| compound | space group | case | functional | remark | conduction band minimum below the vacuum level [eV] |
|---|---|---|---|---|---|
| cubic Ca2NF (calcium nitride fluoride) | Fd-3m | (001) facet, film thickness 9.9 Å | PBEsol | - | 1.5 |
| (100) monoclinic F6 Fe1 Y1 surface | C2/m | film thickness 13.1 Å | SCAN+rVV10 | - | 8.1 |
| trigonal F6 Ni1 Sn2 | P-3 | free-standing 2D crystal, 1-layer slab | HSE06 | - | 2.8 |
| ordered GaTe0.25Se0.25S0.5 | - | free-standing 2D crystal | MS1 | doubtful | 3.6 |
| (11-20) rhombohedral ordered GaP0.4Sb0.6 surface | R3m | film thickness 4.1 Å | PBEsol | - | 3.8 |
| trigonal B2 C8 Hg1 N8 | P-3m1 | free-standing 2D crystal, 1-layer slab | r2SCAN+D3(BJ)+SOC | - | 4.7 |
| monoclinic S8 Sn3 Ti1 | P2/m | free-standing 2D crystal, 2L | r2SCAN+D3(BJ) | - | 6.0 |
| (100) tetragonal Mg1 Na2 Se4 Sn1 surface | I-4 | film thickness 13.8 Å | HSE06 | - | 3.8 |
| Cd3STe2 | Imm2 | (100) surface, 11.1 Å film | HSE06 | - | 3.8 |
| (001) monoclinic Ba2 Cu1 O8 P2 surface | C2/m | film thickness 19.8 Å | r2SCAN | not the ground state | 4.1 |
| Sc3Ga2N5 | Immm | (010) surface, 8.9 Å film | r2SCAN | - | 2.9 |
| Ba1 F6 Mo1 | - | film with its surfaces parallel to the (11-20) planes, ca. 11 Å thick, in the ordered crystal's own setting, outermost F sites occupied by Cl | HISS | - | 6.6 |
| (100) orthorhombic ordered Ge0.25Si0.75 surface | Pmmn | H-terminated 7.8 Å slab | HSE06 | - | 3.2 |
| SrGeV2O8 | C2/m | (100) surface, 4.2 Å film | PBEsol | - | 5.3 |
| PbZrF6 (lead hexafluorozirconate) | - | film with its surfaces parallel to the (110) planes, thickness ~9 Å, Br replacing the outermost F atoms | LDA | - | 3.9 |
| HfS2 | R-3m | sheet, 2 layers | rVV10 | - | 5.3 |